Calculated properties

With r2SCAN+rVV10, we obtain for Ca₂LiN₃V [C2/m, monoclinic] a net spin moment of 0.00 μB per atom.
Calculations on BeH₃K [Pnma, orthorhombic] with r2SCAN yield a net spin moment of 0.00 μB per atom.
Calculations on S₄TiV₂ [C2/m, monoclinic] with r2SCAN yield a net spin moment of 0.00 μB per atom.
Calculations on AgCs₆SbTe [Imm2, orthorhombic] with r2SCAN+rVV10 yield a net spin moment of 0.00 μB per atom.
With HSE06, we obtain for BaCuS₃Y [Cmcm, orthorhombic] a net spin moment of 0.00 μB per atom.
Calculations on PtS₂Zn [P4₂/mmc, tetragonal] with HSEsol yield a net spin moment of 0.00 μB per atom.
With r2SCAN, we obtain for Lu₂O₈ThW [I4̄, tetragonal] a net spin moment of 0.00 μB per atom.
With r2SCAN, we obtain for LiS₂Sm [P6₃mc, hexagonal] (remark: 4f moments left out) a net spin moment of 0.00 μB per atom.